According to MACE-MPA-0 (machine-learned potential), the manganese vanadium sulfide MnVS4 (Cmmm, orthorhombic) has a Hill shear modulus of 28.14 GPa, a polycrystalline Young's modulus (Hill) of 75.15 GPa, a ν (Hill average) of 0.335, a longitudinal wave speed cL in a polycrystal of 5.483 km s⁻¹, a S-wave velocity of the polycrystalline material of 2.731 km s⁻¹ and a ΘD (elastic) of 353.6 K.